Relaxed structures from a DFT study of Cl substituting for Al at the coincidence interface of NiAl(110) with N-terminated wurtzite AlN(000-1)

They can include metastable forms and reference structures, such as a clean host or a free molecule. Learned potentials proposed many of the starting structures, and made any amorphous part.

A periodic cell (Al97ClN44Ni54), relaxed in r2SCAN with the first 38 atoms held:
196
Lattice="0 8.0993 0 -11.4542 0 0 0.2327 -0.3445 24.4566" pbc="T T T"
N -10.831 3.317 20.547
N -6.683 7.758 20.545
N -9.78 0.406 20.621
N -1.451 1.138 20.65
N -4.585 1.871 20.622
N -7.696 2.583 20.568
N -2.509 4.079 20.589
N -5.62 4.825 20.615
N -8.712 5.543 20.612
N -0.382 6.274 20.596
N -3.549 7.023 20.559
Al -2.155 5.847 21.09
Al -3.206 0.655 21.216
Al -6.334 1.389 21.159
Al -9.443 2.183 21.192
Al -1.115 2.923 21.241
Al -10.458 5.036 21.162
Al -5.301 6.611 21.161
Al -0.059 -0.08 21.291
Al -4.247 3.633 21.283
Al -7.349 4.309 21.256
Al -8.4 7.311 21.261
Ni -6.362 7.704 23.45
Ni -9.267 3.592 23.529
Ni -3.523 7.71 23.565
Al -10.706 1.596 23.739
Al -7.821 1.606 23.709
Al -4.938 1.633 23.685
Al -2.098 1.623 23.724
Ni -6.432 3.643 23.675
Ni -0.684 3.629 23.657
Ni -3.584 3.658 23.727
Al -7.819 5.661 23.746
Ni -9.199 7.661 23.707
Ni -0.631 7.693 23.741
Al -10.674 5.668 23.791
Al -4.978 5.652 23.759
Al -2.094 5.662 23.805
Al -10.911 3.964 1.228
Al -8.073 3.965 1.231
Al -8.019 8.023 1.225
Al -5.206 8.036 1.184
Al -2.359 8.031 1.24
Ni -9.475 1.919 1.274
Ni -0.914 1.941 1.303
Ni -6.618 1.968 1.273
Ni -3.78 1.972 1.303
Al -5.209 3.978 1.271
Al -2.334 3.979 1.261
Ni -9.459 5.998 1.321
Ni -6.629 5.985 1.332
Ni -3.793 6.008 1.303
Ni -0.891 6.001 1.302
Al -10.908 8.02 1.268
Al -10.934 1.942 3.285
Al -8.056 1.94 3.285
Al -5.187 1.942 3.291
Al -2.338 1.941 3.305
Ni -9.495 3.966 3.264
Ni -6.624 3.969 3.314
Ni -3.759 3.966 3.328
Ni -0.911 3.961 3.288
Al -10.928 5.985 3.311
Al -8.057 5.988 3.322
Al -5.189 5.992 3.325
Al -2.338 5.992 3.313
Ni -9.485 8.014 3.285
Ni -6.61 8.017 3.253
Ni -3.777 8.019 3.267
Ni -0.913 8.014 3.283
Ni -9.528 1.921 5.265
Ni -6.593 1.925 5.269
Ni -3.748 1.938 5.324
Ni -0.922 1.933 5.324
Al -10.941 3.96 5.319
Al -8.08 3.956 5.306
Al -5.19 3.955 5.349
Ni -9.514 5.995 5.33
Ni -6.617 5.96 5.332
Ni -0.913 6 5.342
Al -10.929 8.007 5.314
Al -8.048 7.998 5.292
Al -5.19 7.998 5.334
Al -2.347 8.006 5.324
Al -2.318 3.96 5.377
Ni -3.751 5.969 5.352
Al -8.06 1.902 7.191
Ni -0.898 -0.09 7.322
Al -10.934 1.939 7.338
Al -5.201 1.923 7.328
Ni -9.5 3.946 7.314
Al -8.077 6.007 7.335
Ni -9.497 7.983 7.307
Ni -6.641 7.99 7.338
Ni -3.734 -0.1 7.382
Al -2.343 1.923 7.412
Ni -0.88 3.928 7.441
Ni -6.676 3.958 7.352
Ni -3.786 3.95 7.41
Al -10.931 5.935 7.379
Al -5.199 5.986 7.373
Al -2.313 5.96 7.411
Ni -9.414 1.828 9.136
Ni -6.718 2.011 9.206
Al -5.253 -0.104 9.33
Ni -9.483 5.998 9.348
Ni -6.718 6.02 9.341
Al -10.846 7.935 9.325
Ni -0.813 1.842 9.427
Ni -10.786 3.825 9.446
Al -2.36 3.889 9.398
Al -8.24 3.984 9.374
Al -5.319 4.008 9.378
Al -2.23 7.964 9.38
Ni -3.93 1.921 9.463
Ni -0.797 5.853 9.49
Ni -3.742 5.973 9.474
Cl -8.042 0.972 10.676
Ni -3.706 -0.082 11.182
Al -8.15 6.778 11.15
Ni -0.634 -0.003 11.282
Al -5.628 2.061 11.339
Al -10.483 2.156 11.262
Ni -0.974 3.634 11.273
Ni -3.945 3.875 11.3
Ni -6.879 4.415 11.269
Al -10.695 5.357 11.28
Al -5.238 6.138 11.335
Al -2.24 5.913 11.406
Al -2.458 1.86 11.459
N -9.573 2.18 13.003
N -8.358 7.28 13.016
N -3.153 0.773 13.1
N -6.227 1.481 13.07
N -0.091 -0.036 13.183
N -1.163 2.928 13.2
N -7.356 4.37 13.165
N -10.487 5.179 13.156
N -5.269 6.58 13.19
N -4.215 3.661 13.269
N -2.156 5.892 13.287
Al -9.787 0.392 13.621
Al -7.744 2.62 13.581
Al -6.631 7.809 13.648
Al -10.86 3.407 13.724
Al -8.71 5.554 13.716
Al -3.526 7.096 13.737
Al -1.391 1.147 13.797
Al -4.53 1.921 13.81
Al -2.499 4.128 13.784
Al -5.622 4.801 13.762
Al -0.41 6.347 13.783
N -7.712 2.593 15.538
N -9.766 0.393 15.553
N -10.817 3.356 15.621
N -8.732 5.557 15.611
N -3.535 7.062 15.644
N -6.662 7.782 15.567
N -1.443 1.144 15.668
N -4.563 1.873 15.673
N -2.486 4.096 15.687
N -5.617 4.819 15.655
N -0.394 6.297 15.674
Al -0.046 -0.041 16.219
Al -6.334 1.43 16.181
Al -9.437 2.145 16.166
Al -1.109 2.909 16.23
Al -4.237 3.646 16.235
Al -7.367 4.349 16.179
Al -10.467 5.11 16.22
Al -2.152 5.859 16.226
Al -5.291 6.588 16.188
Al -8.399 7.318 16.178
Al -3.186 0.7 16.258
N -0.065 -0.017 18.121
N -3.195 0.724 18.144
N -6.327 1.448 18.085
N -9.444 2.167 18.074
N -1.119 2.916 18.12
N -4.251 3.658 18.128
N -7.369 4.379 18.091
N -10.472 5.123 18.116
N -2.156 5.873 18.13
N -5.296 6.604 18.093
N -8.416 7.334 18.082
Al -9.778 0.423 18.711
Al -1.444 1.165 18.736
Al -4.586 1.905 18.707
Al -7.707 2.626 18.669
Al -10.822 3.355 18.664
Al -2.503 4.101 18.692
Al -5.629 4.842 18.699
Al -8.725 5.576 18.698
Al -0.394 6.319 18.689
Al -3.55 7.058 18.669
Al -6.676 7.788 18.655

A periodic cell (Al97ClN44Ni54), relaxed in r2SCAN with the first 38 atoms held:
196
Lattice="0 8.0993 0 -11.4542 0 0 0.2327 -0.3445 24.4566" pbc="T T T"
N -10.831 3.317 20.547
N -6.683 7.758 20.545
N -9.78 0.406 20.621
N -1.451 1.138 20.65
N -4.585 1.871 20.622
N -7.696 2.583 20.568
N -2.509 4.079 20.589
N -5.62 4.825 20.615
N -8.712 5.543 20.612
N -0.382 6.274 20.596
N -3.549 7.023 20.559
Al -2.155 5.847 21.09
Al -3.206 0.655 21.216
Al -6.334 1.389 21.159
Al -9.443 2.183 21.192
Al -1.115 2.923 21.241
Al -10.458 5.036 21.162
Al -5.301 6.611 21.161
Al -0.059 -0.08 21.291
Al -4.247 3.633 21.283
Al -7.349 4.309 21.256
Al -8.4 7.311 21.261
Ni -6.362 7.704 23.45
Ni -9.267 3.592 23.529
Ni -3.523 7.71 23.565
Al -10.706 1.596 23.739
Al -7.821 1.606 23.709
Al -4.938 1.633 23.685
Al -2.098 1.623 23.724
Ni -6.432 3.643 23.675
Ni -0.684 3.629 23.657
Ni -3.584 3.658 23.727
Al -7.819 5.661 23.746
Ni -9.199 7.661 23.707
Ni -0.631 7.693 23.741
Al -10.674 5.668 23.791
Al -4.978 5.652 23.759
Al -2.094 5.662 23.805
Al -10.907 3.963 1.222
Al -8.07 3.963 1.225
Al -8.018 8.02 1.22
Al -5.207 8.034 1.177
Al -2.358 8.029 1.23
Ni -9.472 1.92 1.271
Ni -0.909 1.94 1.297
Ni -6.618 1.966 1.27
Ni -3.779 1.969 1.296
Al -5.208 3.975 1.265
Al -2.333 3.976 1.255
Ni -9.455 5.995 1.32
Ni -6.628 5.982 1.331
Ni -3.793 6.006 1.3
Ni -0.889 5.999 1.3
Al -10.903 8.017 1.262
Ni -6.606 8.005 3.244
Al -10.925 1.933 3.276
Al -8.052 1.929 3.278
Al -5.186 1.932 3.28
Al -2.338 1.934 3.287
Ni -0.905 3.95 3.275
Ni -9.49 3.957 3.253
Ni -6.621 3.958 3.309
Ni -3.758 3.956 3.316
Al -10.926 5.975 3.304
Al -8.053 5.979 3.323
Al -5.184 5.982 3.317
Al -2.333 5.98 3.302
Ni -9.482 8.003 3.281
Ni -3.771 8.011 3.25
Ni -0.912 8.007 3.266
Ni -9.517 1.898 5.26
Ni -6.591 1.915 5.256
Ni -3.744 1.928 5.303
Ni -0.924 1.914 5.288
Al -10.94 3.942 5.308
Al -8.077 3.944 5.294
Al -5.18 3.942 5.341
Ni -6.595 5.944 5.329
Ni -9.525 5.974 5.328
Ni -3.734 5.953 5.338
Ni -0.917 5.98 5.331
Al -10.938 7.991 5.294
Al -8.042 7.982 5.282
Al -5.17 7.986 5.305
Al -2.344 7.993 5.307
Al -2.308 3.945 5.359
Al -8.051 1.918 7.189
Ni -0.913 -0.103 7.31
Al -10.964 1.93 7.291
Al -5.178 1.92 7.312
Ni -9.507 3.92 7.305
Ni -6.663 3.948 7.339
Al -8.061 5.964 7.285
Ni -9.51 7.964 7.3
Ni -6.594 7.973 7.304
Al -2.333 1.912 7.385
Ni -3.746 3.938 7.386
Ni -0.885 3.924 7.444
Al -10.941 5.919 7.368
Al -5.175 5.958 7.367
Al -2.31 5.953 7.409
Ni -3.729 7.992 7.368
Ni -9.476 1.848 9.109
Al -8.04 0.037 9.227
Ni -6.714 1.988 9.202
Al -10.883 -0.124 9.314
Al -5.224 -0.098 9.32
Al -5.253 3.948 9.338
Ni -6.683 5.929 9.332
Ni -9.49 5.978 9.26
Al -2.239 -0.131 9.384
Ni -3.846 1.903 9.436
Ni -0.823 1.864 9.404
Al -8.239 3.863 9.41
Al -2.34 3.901 9.411
Ni -10.791 3.853 9.461
Ni -0.789 5.903 9.496
Ni -3.756 5.976 9.484
Cl -8.071 6.753 10.994
Ni -3.738 -0.11 11.191
Ni -0.642 -0.066 11.29
Al -5.716 1.834 11.292
Al -10.335 2.109 11.255
Ni -0.941 3.543 11.284
Ni -3.955 3.803 11.304
Ni -6.734 4.074 11.261
Al -10.761 5.342 11.294
Al -2.236 5.882 11.408
Al -5.18 6.012 11.374
Al -2.472 1.82 11.49
N -9.554 2.18 13.005
N -3.162 0.765 13.099
N -6.245 1.446 13.07
N -7.353 4.374 13.122
N -10.48 5.192 13.133
N -0.1 -0.013 13.189
N -1.169 2.926 13.199
N -5.288 6.57 13.174
N -4.219 3.671 13.266
N -2.151 5.889 13.281
Al -7.741 2.613 13.583
N -8.408 7.388 13.579
Al -9.813 0.432 13.741
Al -10.852 3.414 13.713
Al -8.7 5.594 13.732
Al -3.537 7.086 13.745
Al -6.651 7.806 13.731
Al -1.4 1.151 13.818
Al -4.552 1.926 13.791
Al -2.502 4.128 13.795
Al -5.643 4.798 13.782
Al -0.4 6.365 13.79
N -7.711 2.584 15.545
N -10.835 3.371 15.613
N -8.74 5.497 15.647
N -3.529 7.057 15.647
N -6.584 7.788 15.65
N -9.848 0.46 15.656
N -1.468 1.153 15.681
N -4.563 1.886 15.662
N -2.488 4.103 15.69
N -5.62 4.818 15.667
N -0.395 6.31 15.679
Al -8.407 7.33 16.019
Al -6.324 1.434 16.207
Al -9.45 2.177 16.199
Al -1.114 2.915 16.235
Al -4.237 3.647 16.238
Al -7.371 4.34 16.2
Al -10.47 5.113 16.233
Al -2.147 5.862 16.23
Al -5.276 6.581 16.225
Al -0.078 -0.026 16.261
Al -3.204 0.704 16.259
N -8.42 7.339 18.041
N -3.203 0.725 18.148
N -6.325 1.459 18.107
N -9.445 2.189 18.1
N -1.121 2.919 18.125
N -4.248 3.657 18.131
N -7.362 4.379 18.108
N -10.484 5.127 18.129
N -2.157 5.874 18.135
N -5.286 6.595 18.12
N -0.085 -0.014 18.153
Al -6.691 7.785 18.629
Al -9.771 0.42 18.684
Al -1.452 1.169 18.738
Al -4.589 1.906 18.711
Al -7.707 2.632 18.677
Al -10.825 3.363 18.67
Al -2.504 4.102 18.69
Al -5.627 4.839 18.703
Al -8.724 5.594 18.672
Al -0.397 6.32 18.694
Al -3.549 7.058 18.672

A periodic cell (Al97ClN44Ni54), relaxed in r2SCAN with the first 38 atoms held:
196
Lattice="0 8.0993 0 -11.4542 0 0 0.2327 -0.3445 24.4566" pbc="T T T"
N -10.831 3.317 20.547
N -6.683 7.758 20.545
N -9.78 0.406 20.621
N -1.451 1.138 20.65
N -4.585 1.871 20.622
N -7.696 2.583 20.568
N -2.509 4.079 20.589
N -5.62 4.825 20.615
N -8.712 5.543 20.612
N -0.382 6.274 20.596
N -3.549 7.023 20.559
Al -2.155 5.847 21.09
Al -3.206 0.655 21.216
Al -6.334 1.389 21.159
Al -9.443 2.183 21.192
Al -1.115 2.923 21.241
Al -10.458 5.036 21.162
Al -5.301 6.611 21.161
Al -0.059 -0.08 21.291
Al -4.247 3.633 21.283
Al -7.349 4.309 21.256
Al -8.4 7.311 21.261
Ni -6.362 7.704 23.45
Ni -9.267 3.592 23.529
Ni -3.523 7.71 23.565
Al -10.706 1.596 23.739
Al -7.821 1.606 23.709
Al -4.938 1.633 23.685
Al -2.098 1.623 23.724
Ni -6.432 3.643 23.675
Ni -0.684 3.629 23.657
Ni -3.584 3.658 23.727
Al -7.819 5.661 23.746
Ni -9.199 7.661 23.707
Ni -0.631 7.693 23.741
Al -10.674 5.668 23.791
Al -4.978 5.652 23.759
Al -2.094 5.662 23.805
Al -10.896 3.976 1.222
Al -8.06 3.975 1.225
Al -8.009 8.029 1.217
Al -5.199 8.042 1.174
Al -2.35 8.039 1.226
Ni -9.461 1.932 1.267
Ni -6.609 1.975 1.264
Ni -3.774 1.98 1.289
Ni -0.899 1.953 1.288
Al -5.202 3.988 1.265
Al -2.326 3.989 1.252
Ni -9.444 6.006 1.325
Ni -6.621 5.992 1.335
Ni -3.786 6.016 1.302
Ni -0.881 6.01 1.303
Al -10.892 8.027 1.263
Ni -6.589 8.038 3.237
Ni -3.759 8.036 3.241
Al -10.907 1.961 3.268
Al -8.03 1.96 3.275
Al -5.17 1.964 3.276
Al -2.329 1.963 3.273
Ni -9.467 3.981 3.255
Ni -6.603 3.993 3.31
Ni -3.746 3.99 3.312
Ni -0.892 3.978 3.267
Al -10.909 6.005 3.305
Al -8.035 6.01 3.331
Al -5.172 6.013 3.324
Al -2.315 6.01 3.308
Ni -9.456 8.032 3.286
Ni -0.901 8.038 3.258
Al -10.923 -0.061 5.268
Al -8.007 -0.069 5.29
Al -5.146 -0.065 5.3
Al -2.313 -0.065 5.293
Ni -9.481 1.946 5.252
Ni -6.558 1.965 5.254
Ni -3.722 1.972 5.294
Ni -0.918 1.964 5.26
Al -10.918 3.99 5.289
Al -8.04 3.991 5.3
Al -5.158 3.99 5.345
Ni -9.5 6.024 5.343
Ni -3.712 5.999 5.346
Ni -0.878 6.021 5.349
Al -2.291 3.995 5.353
Ni -6.576 6.003 5.351
Al -10.963 1.99 7.248
Al -7.995 1.965 7.192
Ni -9.53 -0.056 7.255
Ni -6.527 -0.092 7.324
Ni -3.673 -0.063 7.336
Ni -0.859 -0.057 7.304
Al -5.137 1.977 7.324
Ni -9.486 3.971 7.263
Al -8.05 6.016 7.313
Al -2.293 1.974 7.359
Ni -6.618 4.011 7.375
Ni -3.723 4.005 7.397
Ni -0.846 3.997 7.42
Al -10.881 5.971 7.423
Al -5.138 6.009 7.375
Al -2.27 6.008 7.401
Ni -9.49 1.968 9.026
Al -8.058 0.031 9.143
Ni -6.654 2.076 9.183
Al -2.181 -0.067 9.35
Al -5.114 -0.007 9.334
Al -10.818 -0.042 9.358
Ni -0.794 1.931 9.399
Ni -3.723 1.981 9.375
Ni -10.746 3.959 9.428
Al -8.208 4.026 9.357
Al -5.257 4.018 9.419
Al -2.294 3.977 9.388
Ni -6.666 6.086 9.357
Ni -3.715 6.03 9.458
Ni -0.775 5.964 9.503
Ni -9.394 6.151 9.453
Cl -7.223 1.09 11.081
Ni -3.565 -0.101 11.185
Al -10.343 2.204 11.219
Ni -0.643 -0.084 11.289
Ni -0.899 3.642 11.251
Ni -3.87 3.978 11.287
Ni -6.946 4.554 11.33
Al -10.712 5.431 11.316
Al -8.077 6.648 11.344
Al -2.23 5.912 11.426
Al -5.172 6.162 11.369
Al -2.468 1.943 11.533
N -9.59 2.166 12.996
N -3.19 0.759 13.055
N -1.228 2.894 13.143
N -8.396 7.246 13.099
N -0.115 -0.048 13.188
N -4.24 3.652 13.195
N -7.4 4.359 13.182
N -10.529 5.16 13.181
N -5.308 6.571 13.215
N -2.18 5.879 13.305
Al -9.809 0.385 13.641
N -6.37 1.436 13.638
Al -4.627 1.912 13.739
Al -7.78 2.607 13.685
Al -10.909 3.374 13.708
Al -3.565 7.09 13.749
Al -1.43 1.118 13.8
Al -2.546 4.113 13.794
Al -5.647 4.773 13.767
Al -8.76 5.519 13.785
Al -0.439 6.338 13.811
Al -6.679 7.761 13.799
N -9.791 0.393 15.572
N -7.811 2.65 15.627
N -10.872 3.343 15.609
N -1.462 1.129 15.664
N -4.516 1.875 15.658
N -2.505 4.091 15.684
N -5.634 4.785 15.663
N -8.78 5.546 15.657
N -0.419 6.293 15.692
N -3.557 7.049 15.653
N -6.698 7.679 15.692
Al -6.351 1.428 15.982
Al -0.066 -0.046 16.23
Al -9.489 2.149 16.202
Al -1.146 2.895 16.235
Al -4.251 3.617 16.244
Al -7.396 4.358 16.225
Al -10.507 5.089 16.234
Al -2.176 5.851 16.231
Al -5.302 6.548 16.231
Al -8.441 7.302 16.23
Al -3.209 0.693 16.26
N -6.337 1.447 18.034
N -0.084 -0.022 18.13
N -9.475 2.163 18.101
N -1.137 2.907 18.124
N -4.26 3.652 18.137
N -7.379 4.387 18.125
N -10.494 5.111 18.128
N -2.167 5.863 18.136
N -5.294 6.585 18.123
N -8.448 7.33 18.122
N -3.204 0.712 18.151
Al -7.706 2.61 18.64
Al -6.683 7.8 18.623
Al -9.798 0.421 18.721
Al -1.462 1.158 18.735
Al -4.615 1.892 18.681
Al -10.842 3.348 18.672
Al -2.519 4.093 18.693
Al -5.636 4.833 18.71
Al -8.741 5.571 18.707
Al -0.408 6.312 18.687
Al -3.557 7.051 18.672

A periodic cell (Al97ClN44Ni54), relaxed in r2SCAN with the first 38 atoms held:
196
Lattice="0 8.0993 0 -11.4542 0 0 0.2327 -0.3445 24.4566" pbc="T T T"
N -10.831 3.317 20.547
N -6.683 7.758 20.545
N -9.78 0.406 20.621
N -1.451 1.138 20.65
N -4.585 1.871 20.622
N -7.696 2.583 20.568
N -2.509 4.079 20.589
N -5.62 4.825 20.615
N -8.712 5.543 20.612
N -0.382 6.274 20.596
N -3.549 7.023 20.559
Al -2.155 5.847 21.09
Al -3.206 0.655 21.216
Al -6.334 1.389 21.159
Al -9.443 2.183 21.192
Al -1.115 2.923 21.241
Al -10.458 5.036 21.162
Al -5.301 6.611 21.161
Al -0.059 -0.08 21.291
Al -4.247 3.633 21.283
Al -7.349 4.309 21.256
Al -8.4 7.311 21.261
Ni -6.362 7.704 23.45
Ni -9.267 3.592 23.529
Ni -3.523 7.71 23.565
Al -10.706 1.596 23.739
Al -7.821 1.606 23.709
Al -4.938 1.633 23.685
Al -2.098 1.623 23.724
Ni -6.432 3.643 23.675
Ni -0.684 3.629 23.657
Ni -3.584 3.658 23.727
Al -7.819 5.661 23.746
Ni -9.199 7.661 23.707
Ni -0.631 7.693 23.741
Al -10.674 5.668 23.791
Al -4.978 5.652 23.759
Al -2.094 5.662 23.805
Al -10.906 3.977 1.222
Al -8.067 3.978 1.224
Al -8.013 8.033 1.221
Al -5.201 8.047 1.181
Al -2.355 8.041 1.233
Ni -9.471 1.934 1.265
Ni -6.611 1.982 1.264
Ni -3.773 1.984 1.293
Ni -0.909 1.954 1.292
Al -5.203 3.992 1.265
Al -2.33 3.992 1.256
Ni -9.453 6.008 1.325
Ni -6.625 5.997 1.333
Ni -3.788 6.021 1.302
Ni -0.887 6.013 1.304
Al -10.901 8.03 1.266
Al -10.926 1.966 3.271
Al -8.041 1.965 3.263
Al -5.173 1.969 3.277
Al -2.334 1.969 3.291
Ni -9.487 3.989 3.251
Ni -6.61 3.999 3.301
Ni -3.748 3.997 3.32
Ni -0.902 3.985 3.274
Al -10.921 6.013 3.312
Al -8.047 6.019 3.322
Al -5.178 6.021 3.321
Al -2.325 6.017 3.313
Ni -9.475 8.04 3.286
Ni -6.595 8.045 3.252
Ni -3.761 8.046 3.258
Ni -0.913 8.04 3.273
Ni -9.494 1.964 5.232
Ni -6.58 1.968 5.237
Al -10.933 -0.052 5.291
Al -8.026 -0.064 5.285
Al -5.158 -0.061 5.318
Al -2.335 -0.051 5.325
Ni -3.738 1.98 5.31
Ni -0.922 1.979 5.29
Al -10.932 4.003 5.3
Al -8.061 4 5.278
Al -5.17 3.996 5.336
Ni -9.504 6.031 5.341
Ni -6.594 5.997 5.336
Ni -3.733 6.005 5.348
Al -2.309 3.998 5.367
Ni -0.9 6.034 5.356
Al -10.909 2.002 7.248
Al -8.028 1.971 7.176
Ni -9.503 -0.064 7.273
Ni -6.579 -0.078 7.317
Ni -0.888 -0.018 7.337
Al -5.197 1.98 7.306
Ni -9.465 3.996 7.271
Ni -6.654 4.022 7.306
Al -8.054 6.039 7.334
Ni -3.714 -0.042 7.41
Al -2.329 1.984 7.393
Ni -3.776 4 7.426
Ni -0.871 3.995 7.433
Al -10.894 5.984 7.395
Al -5.178 6.041 7.379
Al -2.306 6.017 7.381
Ni -9.414 1.959 9.096
Al -8.04 0.079 9.25
Ni -6.739 2.093 9.207
Ni -0.59 1.955 9.328
Al -10.799 -0.048 9.356
Al -5.24 -0.004 9.398
Ni -10.734 3.983 9.427
Al -8.219 4.031 9.391
Al -5.368 4.132 9.373
Al -2.333 4.064 9.372
Ni -0.762 5.942 9.447
Ni -9.433 6.13 9.43
Ni -6.714 6.16 9.432
Al -2.155 7.918 9.367
Ni -4.136 2.086 9.473
Ni -3.766 6.068 9.479
Cl -2.366 1.894 10.788
Al -10.162 2.351 11.225
Ni -3.589 -0.003 11.264
Al -5.903 2.033 11.343
Ni -0.891 3.591 11.304
Ni -4.042 4.045 11.316
Ni -6.875 4.428 11.298
Al -8.111 6.557 11.336
Ni -0.505 7.606 11.329
Al -10.775 5.4 11.355
Al -2.256 5.896 11.44
Al -5.178 6.228 11.408
N -9.525 2.178 13.006
N -6.304 1.458 13.086
N -8.373 7.27 13.06
N -0.119 -0.034 13.15
N -3.259 0.646 13.213
N -1.115 2.961 13.22
N -4.24 3.629 13.225
N -7.379 4.372 13.198
N -10.483 5.175 13.22
N -2.188 5.861 13.32
N -5.312 6.549 13.257
Al -9.814 0.389 13.607
Al -7.752 2.618 13.634
Al -1.497 1.168 13.668
Al -6.652 7.794 13.697
Al -4.543 1.87 13.769
Al -10.862 3.394 13.754
Al -2.504 4.081 13.774
Al -5.635 4.774 13.786
Al -8.733 5.541 13.792
Al -0.439 6.342 13.805
Al -3.567 7.044 13.822
N -9.784 0.389 15.545
N -1.462 1.133 15.612
N -7.723 2.588 15.57
N -10.809 3.344 15.648
N -6.678 7.773 15.603
N -4.588 1.867 15.659
N -2.504 4.071 15.686
N -5.632 4.797 15.677
N -8.739 5.552 15.661
N -0.411 6.288 15.69
N -3.555 7.015 15.714
Al -0.078 -0.035 16.197
Al -3.196 0.687 16.224
Al -6.337 1.424 16.195
Al -9.448 2.132 16.185
Al -1.121 2.88 16.204
Al -4.247 3.623 16.239
Al -7.374 4.339 16.21
Al -10.485 5.101 16.236
Al -2.165 5.829 16.241
Al -5.31 6.566 16.217
Al -8.42 7.321 16.197
N -0.077 -0.019 18.113
N -3.201 0.719 18.132
N -6.332 1.442 18.098
N -9.449 2.158 18.088
N -1.125 2.905 18.11
N -4.257 3.649 18.134
N -7.375 4.372 18.112
N -10.481 5.118 18.13
N -2.158 5.858 18.145
N -5.311 6.593 18.115
N -8.429 7.333 18.097
Al -9.793 0.418 18.712
Al -1.454 1.16 18.726
Al -4.587 1.895 18.704
Al -7.712 2.618 18.673
Al -10.833 3.348 18.66
Al -2.506 4.088 18.689
Al -5.632 4.832 18.705
Al -8.733 5.572 18.7
Al -0.401 6.317 18.685
Al -3.554 7.052 18.657
Al -6.685 7.784 18.659
